Computed values

* KMg4SbBi2 [P4/mmm], +2.4% uniaxial strain along [001]: PBEsol+D3(BJ) (remark: without LO-TO splitting) top zone-centre optical mode 274 cm-1
* Ga5N4 [R-3m]: r2SCAN+D3(BJ) (remark: without LO-TO splitting) top zone-centre optical mode 652 cm-1
* LaY₃O₆ [#146]: DFT (r2SCAN) (remark: without LO-TO splitting) top zone-centre optical mode 588 cm-1
* AgIn₂S₃I [#8]: DFT (r2SCAN) (remark: without LO-TO splitting) top zone-centre optical mode 323 cm-1
* ZrAl₂ (zirconium dialuminide) [#191]: DFT (r2SCAN) (remark: without LO-TO splitting) top zone-centre optical mode 413 cm-1
* GeSn₉ [#160], +3% biaxial strain in the (0001) plane, other dimensions held: DFT-PBEsol (remark: without LO-TO splitting) top zone-centre optical mode 194 cm-1
* YAgTe₂ [#164]: r2SCAN+D3(BJ)-ATM (remark: without LO-TO splitting) top zone-centre optical mode 182 cm-1
* HfZrO [#156]: hybrid DFT (HSE06) (remark: without LO-TO splitting) top zone-centre optical mode 423 cm-1
* Al₄P₃Sb [#160]: DFT-PBEsol (remark: without LO-TO splitting) top zone-centre optical mode 436 cm-1
* Al₃BN₂As₂ [#8]: DFT (r2SCAN) (remark: without LO-TO splitting) top zone-centre optical mode 773 cm-1
* Li₃SbSe₄ [#121]: DFT-PBEsol (remark: without LO-TO splitting) top zone-centre optical mode 372 cm-1
* Mg₃Ga [#221]: WC (remark: without LO-TO splitting) top zone-centre optical mode 280 cm-1
* Bi₄Sb₂S₃ [#164], +1.5% biaxial strain in the (0001) plane: PET-OMat-S+D3(BJ) (machine-learned potential) (remark: without LO-TO splitting) top zone-centre optical mode 204 cm-1
* V₂Ru₃Zn [#123]: DFT-PBEsol (remark: without LO-TO splitting) top zone-centre optical mode 285 cm-1
* NbVMo₂ [#225]: DFT-PBEsol (remark: without LO-TO splitting) top zone-centre optical mode 278 cm-1
* MgZnO2 [R-3m]: DFT (r2SCAN) (remark: without LO-TO splitting) top zone-centre optical mode 557 cm-1
* Zr₆Zn₂AlIn₃ [#107], on the lattice of Ti6Zn2AlIn3: DFT (r2SCAN) (remark: without LO-TO splitting) top zone-centre optical mode 337 cm-1
* Al₂PBi [#122]: DFT-PBEsol (remark: without LO-TO splitting) top zone-centre optical mode 415 cm-1
* Mg₃Cu₂In [#123]: DFT (LDA) (remark: doubtful: the k-mesh, or the interpolation on it, may be too coarse; without LO-TO splitting) top zone-centre optical mode 272 cm-1
* Sc₂BiSbO₈ [#71]: DFT (r2SCAN) (remark: without LO-TO splitting) top zone-centre optical mode 735 cm-1
* Hf₂MnRh [#123]: SevenNet-l3i5 (machine-learned potential) (remark: without LO-TO splitting) top zone-centre optical mode 193 cm-1
* CsPN₂ [#227]: DFT (r2SCAN) (remark: without LO-TO splitting) top zone-centre optical mode 1170 cm-1
* delta-AuSn, +3% uniaxial strain along [1-100]: DFT-PBEsol (remark: doubtful: the k-mesh, or the interpolation on it, may be too coarse; without LO-TO splitting) top zone-centre optical mode 164 cm-1
* α-GeTe [R3m], at 1 GPa: DFT (r2SCAN) (remark: without LO-TO splitting) top zone-centre optical mode 151 cm-1 [measured: GeTe (rhombohedral, R3m) at ambient pressure: highest zone-centre phonon 122 cm⁻¹ (A1 mode, Raman)]